silicon in Fd-3m, pure shear stress on the (001) plane in the [100] direction by r²SCAN (remark: past the first instability in r2SCAN; on a coarse k-mesh that may miss the band edges) => band gap (at r2SCAN's highest stress) 0.00 eV